Calculations on RuO4 adsorbed on a full inhibitor layer of methanesulfonic acid (bound by MeSO3H + NH2* → CH3SO3* + NH3; 3.4 per nm²) on amorphous Si3N4 with 4.3 NH2 and 4.3 NH per nm² (1.16 nm² cell) with optB88-vdW//r²SCAN+rVV10 (remark: not checked against measurements; one patch of a glass that a learned potential made; the slab has a lower form) yield a molecular adsorption energy (negative if bound) of -0.62 eV.
With r²SCAN+rVV10, we obtain for p-toluidine adsorbed on bare W(110) (1.13 nm² cell) a molecular adsorption energy (negative if bound) of -3.79 eV.
With optB88-vdW//r²SCAN+rVV10, we obtain for tricarbonyl(trimethylenemethane)ruthenium adsorbed on a full inhibitor layer of 1,3-dimethylimidazol-2-ylidene (bound by IMe → C5H7N2* + ½ H2; 3.8 per nm²) on clean (0001) surface of ruthenium (A = 1.57 nm² per cell) (remark: not checked against measurements) a molecular adsorption energy (negative if bound) of -0.64 eV.
Calculations on HfCl4 adsorbed on α-cristobalite SiO2(101) with 4.9 Cl per nm² (1.63 nm² cell) with r²SCAN+rVV10 (remark: not checked against measurements) yield a molecular adsorption energy (negative if bound) of -0.37 eV.
With rev-vdW-DF2//r²SCAN+rVV10, we obtain for H2 adsorbed on a-HfO2 (OH coverage 6.7 nm⁻²) after Ru(dmbd)(CO)3(g) → Ru(dmbd)(CO)2(ads) + CO(g) (A = 1.19 nm² per cell) (remark: not checked against measurements; one patch of a glass that a learned potential made; the precursor's own reaction is doubtful) a molecular adsorption energy (negative if bound) of -0.07 eV.
With rev-vdW-DF2//r²SCAN+rVV10, we obtain for MoOCl4 adsorbed on a full inhibitor layer of acetylacetone (enol) (bound by Hacac + OH* → C5H7O2* + H2O; 3.6 per nm²) on amorphous Al2O3 surface bearing 7.2 OH groups per nm² (A = 1.11 nm² per cell) (remark: not checked against measurements; one patch of a glass that a learned potential made; the adsorbed precursor is ionized, so this holds only at about one per cell; the slab has a lower form) a molecular adsorption energy (negative if bound) of -0.78 eV.